At the r²SCAN level, the cobalt-containing Σ = 7 (321)[-111] symmetrical tilt boundary in face-centred cubic Cu (sitting substitutionally on Cu positions, solute excess counted as 1.05 solute atoms per nm²) (remark: the solute's site lies off the boundary plane) shows a shortest Co–Cu interatomic distance of 2.45 Å, a cobalt solute charge by Bader partitioning of 0.21 e, an increase in normal expansion over the pure, solute-free grain boundary of 0.00 Å and a magnetic moment of the Co solute of 1.86 μB.